Computed values

MgZnSn2P3Sb (P1) by DFT-LDA => volume per atom 24.8 Å3/atom
Ni4TeS3 (Pm) by r2SCAN+rVV10 => volume per atom 17.1 Å3/atom
Zr4N (Cmmm) by r²SCAN => volume per atom 19.6 Å3/atom
Au4SrAs2 (R-3m) by MACE-MPA-0 (machine-learned potential) => volume per atom 21.5 Å3/atom